| Crystal | Symmetry | Case | Method | Remark | Result |
|---|---|---|---|---|---|
| monoclinic B1 Ga1 N1 P1 | C2/m | 2D form, 3-layer stack | HSE06+D3 | doubtful: the k-points may have missed a band edge, or a crossing of bands | calculated energy gap 2.19 eV |
| tetragonal Ga1 Pt2 Sb1 Zr2 | I4̄2d | - | TASK | - | harmonic average of the effective mass of holes over crystal directions 0.447 mₑ |
| trigonal C2 Hf1 S2 Sc3 | P3m1 | - | PET-OMat-S (machine-learned potential) | - | bulk elastic modulus 134 GPa |
| tetragonal Au7 In2 Mn1 Sb2 | I4/mmm | neutral antisite Sb on the In sublattice (Sb_In), calculated in a cell of 24 atoms | r²SCAN | not the ground state | DOS near EF (about ±0.4 eV) 0.381 states/eV per atom; spin polarization around the Fermi energy -8.05 %; total spin moment per cell 9.267 Bohr magnetons; max. atomic spin moment ms 4.473 Bohr magnetons |
| cubic Al2 B1 Ir6 (1 1 1) | Fm3̄m | 13.6-Å-thick slab | rMS-RPBEl | - | DOS near EF (about ±0.2 eV) 0.663 states/eV per atom |
| orthorhombic Al2 Hf1 Pd8 (0 0 1) | Immm | 6.1-Å-thick slab | HSE | doubtful: it includes the strain energy of another functional's geometry | surface energy per unit area 1.50 J m-2 |
| rhombohedral Hf1 La2 O6 Sr1 | R3 | - | GGA-PBEsol | - | calculated largest gap near EF 4.120 eV; calculated HOMO-LUMO gap 4.120 eV |
| cubic Cs1 I6 Rb1 Sn1 | F4̄3m | Ga substituting for Sn (Ga_Sn), 1 out of 4 | PBEsol+U | doubtful: the result may have an error that comes from the set-up or the analysis | calculated largest gap near EF 0.456 eV |
| orthorhombic Ba3 O1 Si1 | Imma | H substituting for O (H_O), 1 out of 6 | optB86b-vdW | doubtful: it includes the strain energy of another functional's geometry | energy of substitution 5.27 eV |
| trigonal Au5 Cu1 Sn6 (101̄0) | P3̄1m | 6.4-Å-thick slab | r²SCAN | - | average distance from each atom to its closest neighbor 2.705 Å; film thickness (nucleus to nucleus) 4.246 Å; min. internuclear distance 2.620 Å |
| Ge2 O3 | - | 2D form | HSE | - | electron affinity (EA) 1.61 eV |
| tetragonal Cu1 Pd1 V3 | I4mm | neutral Cu monovacancy (v_Cu), calculated in a cell of 25 atoms | BEEF-vdW | - | DOS near EF (about ±0.4 eV) 0.974 states/eV per atom |